amorphous HfO2 film surface with an areal OH density of 6.7/nm², reaction [C6H6N]* + InMe3 → Me* + [C6H6N]InMe2 (InMe3 = trimethylindium) at a full inhibitor layer of aniline (bound by aniline + OH* → C6H6N* + H2O; 4.2 per nm²), 1.19 nm² supercell, gas pressure 10 Pa / transition-state theory on optB88-vdW//r2SCAN+rVV10 (remark: not checked against measurements; one patch of a glass that a learned potential made; with estimated vibrations) / log10 of the net rate per site in s⁻¹, ignoring competing reactions (150 °C): -15.6 / log10 of the net rate per site in s⁻¹, ignoring competing reactions (250 °C): -13.2 / log10 of the net rate per site in s⁻¹, ignoring competing reactions (350 °C): -11.6
amorphous SiO2 with 4.1 OH per nm², reaction [C6H5O3P]H* + Ru(EtCp)2 → [C6H5O3P]Ru(EtCp)* + EtCpH (Ru(EtCp)2 = bis(ethylcyclopentadienyl)ruthenium) at a full inhibitor layer of phenylphosphonic acid (bound by PhPO3H2 + OH* → PC6H6O3* + H2O; 3.4 per nm²), less one molecule per cell,, 1.45 nm² cell, gas at 10 Pa / transition-state theory on HSE06-D3(BJ)//r2SCAN+rVV10 (remark: not checked against measurements; an unconfirmed saddle; one patch of a glass that a learned potential made; the separated products may be too high; the slab has a lower form; with estimated vibrations) / log10 of the net rate per site in s⁻¹, ignoring competing reactions (150 °C): -28.0 / log10 of the net rate per site in s⁻¹, ignoring competing reactions (250 °C): -23.3 / log10 of the net rate per site in s⁻¹, ignoring competing reactions (350 °C): -20.1
bare ruthenium(0001), reaction [C4H9S]* + Si(OH)(OtBu)3 → OH* + [C4H9S]Si(OtBu)3 (Si(OH)(OtBu)3 = tris(tert-butoxy)(hydroxy)silane) at a full inhibitor layer of butanethiol (bound by BuSH → C4H9S* + ½ H2; 5.7 per nm²), less one molecule per cell,, 1.57 nm² supercell, gas pressure 10 Pa / transition-state theory on optB88-vdW//r2SCAN+rVV10 (remark: not checked against measurements; a surface atom is drawn up, over an unknown barrier; an inhibitor lifts off the surface, over an unknown barrier; from a constrained structure, not a true saddle; the final products' energy is unknown; with estimated vibrations) / log10 of the net rate per site in s⁻¹, ignoring competing reactions (150 °C): -71.5 / log10 of the net rate per site in s⁻¹, ignoring competing reactions (250 °C): -58.3 / log10 of the net rate per site in s⁻¹, ignoring competing reactions (350 °C): -49.3
bare tungsten(110), reaction MoF6 → MoF5* + F* at a full inhibitor layer of aniline (bound by aniline → C6H6N* + ½ H2; 2.7 per nm²), less one molecule per cell,, 1.48 nm² supercell, gas pressure 10 Pa / transition-state theory on rev-vdW-DF2//r2SCAN+rVV10 (remark: not checked against measurements; an unconfirmed saddle; the product can fall back, so it assumes a further step that takes 1 s; with estimated vibrations) / log10 of the net rate per site in s⁻¹, ignoring competing reactions (250 °C): 1.3 / log10 of the net rate per site in s⁻¹, ignoring competing reactions (400 °C): 1.0 / log10 of the net rate per site in s⁻¹, ignoring competing reactions (550 °C): 0.8
bare copper(111), reaction AlMe2(OiPr) → C5H12AlO* + H* (by C-H scission; AlMe2(OiPr) = isopropoxodimethylaluminium) at a full inhibitor layer of acetylacetone (enol) (bound by Hacac → C5H7O2* + ½ H2; 2.7 per nm²), 1.48 nm² supercell, gas pressure 10 Pa / transition-state theory on optB88-vdW//r2SCAN+rVV10 (remark: not checked against measurements; the inhibitors move aside, over an unknown barrier; with estimated vibrations) / log10 of the net rate per site in s⁻¹, ignoring competing reactions (150 °C): -12.1
pristine TiN(100), reaction [C2H5O]* + HfCl4 → Cl* + [C2H5O]HfCl3 at a full inhibitor layer of ethanol (bound by EtOH → C2H5O* + ½ H2; 6.7 per nm²), less one molecule per cell,, 1.78 nm² supercell, gas pressure 10 Pa / transition-state theory on optB88-vdW//r2SCAN+rVV10 (remark: not checked against measurements; from a constrained structure, not a true saddle; in the adsorbed product the ligand only bridges to the surface; the constraint may raise the top; the products lie above the transition state; with estimated vibrations) / log10 of the net rate per site in s⁻¹, ignoring competing reactions (150 °C): 0.3 / log10 of the net rate per site in s⁻¹, ignoring competing reactions (250 °C): 0.0 / log10 of the net rate per site in s⁻¹, ignoring competing reactions (350 °C): -0.1